First-principles data

Formula; Space group; Method; Atomic volume [Å^3/atom]
TiTa2Mo3; P4/mmm; PBEsol; 16.0